Simulation summary

Ga3InS2Se2 (Pm), 2D form, layer count 2 by HSE06@PBE → calculated band gap E_g 2.3 eV
C4NbTa3 (P4/mmm) by PBE → calculated band gap E_g 0.0 eV
O2Zr, (001)-cut slab, approximately 8 Å thick, with Ge on the outermost Zr sites by PBEsol → calculated band gap E_g 2.6 eV
rock-salt HfC (Fm-3m), (001) surface, 11.4 Å film by LDA → calculated band gap E_g 0.0 eV
black P2Zn (001), 3.7 Å thick film by GLLB-SC → calculated band gap E_g 1.5 eV; vs experiment: bulk P2Zn (black modification (type 2), P21/c): band gap = 1.6 eV (single crystal, 2 K, from D exciton series, E perpendicular to c)
Na2NbO6Ta (R3) by HSE06@PBE → calculated band gap E_g 4.7 eV
SbPO4 (P21/m), (010) surface, 14.6 Å film by PBEsol → calculated band gap E_g 3.7 eV
O3SrZr (Imma) by PBE → calculated band gap E_g 3.6 eV